{"compound": "GaMgF3", "space_group": "Pm-3m", "system": "(310) surface plane", "method": "r2SCAN", "surface energy per unit area [J/m^2]": 0.38}
{"compound": "Bi3Sn4", "space_group": "I-43d", "system": "(110) surface plane", "method": "r2SCAN+rVV10", "surface energy per unit area [J/m^2]": 0.46}
{"compound": "ZnMo2TiC2", "space_group": "P63/mmc", "system": "(10-10) surface plane", "method": "r2SCAN", "surface energy per unit area [J/m^2]": 2.13}
{"compound": "Mg2SbN", "space_group": "P63/mmc", "system": "(0001) surface", "method": "r2SCAN", "surface energy per unit area [J/m^2]": 1.04}
{"compound": "AlMo2Si3", "space_group": "P3112", "system": "(11-21) surface plane", "method": "r2SCAN", "surface energy per unit area [J/m^2]": 2.27}
{"compound": "CrB2", "space_group": "R-3m", "system": "(10-17) surface plane, spin polarisation off", "method": "PBEsol", "surface energy per unit area [J/m^2]": 3.25}
{"compound": "Pt6Si5", "space_group": "P21/m", "system": "(20-1) surface plane", "method": "r2SCAN", "surface energy per unit area [J/m^2]": 1.67}
{"compound": "Sn4CuK3", "space_group": "Pmmn", "system": "(110) surface plane", "method": "r2SCAN", "surface energy per unit area [J/m^2]": 0.22}